Computed values

Q: What does optB86b-vdW on r2SCAN geometries give for Ca diffusing by the vacancy mechanism in AlRh (space group Pm-3m) (at an Al lattice site with a paired Al vacancy, rich limits bounded by the pure elements or by spontaneously forming vacancies, no competing compounds included) (remark: the same calculation in r2SCAN missed its lab check; an upper bound; diffusion in real samples may be far faster)?
A: The activation energy of diffusion with equilibrium vacancies (Rh-rich) is 1.89 eV and the activation energy of diffusion with equilibrium vacancies (Al-rich) is 3.62 eV.

Task: estimate the RPBE on r2SCAN geometries result for La diffusing by the vacancy mechanism in Nb (space group Im-3m) (occupying the Nb lattice site, associated with a missing Nb atom) (remark: the same calculation in r2SCAN missed its lab check on differences between solutes).
Answer: activation energy of diffusion with equilibrium vacancies 2.71 eV and activation energy of diffusion at a fixed vacancy concentration 0.10 eV

Task: estimate the optB86b-vdW on r2SCAN geometries result for Zn diffusing by the vacancy mechanism in IrSi (space group Pnma) (substitutional on the Si site, paired with a Si vacancy, b < a < c setting, chemical potentials limited by the elemental phases or spontaneous vacancy formation, competing compounds neglected) (remark: the same calculation in r2SCAN missed its lab check; diffusion in real samples may be far faster).
Answer: activation energy of diffusion with equilibrium vacancies (Ir-rich) 2.94 eV and activation energy of diffusion with equilibrium vacancies (Si-rich) 4.24 eV

Q: What does PBEsol on r2SCAN geometries give for Ga migration by the vacancy mechanism in Hf (space group P63/mmc) (on Hf's site, paired with a vacancy of Hf) (remark: the same calculation in r2SCAN missed its lab check on differences between solutes)?
A: The activation energy of diffusion with equilibrium vacancies is 3.14 eV and the activation energy of diffusion at a fixed vacancy concentration is 0.78 eV.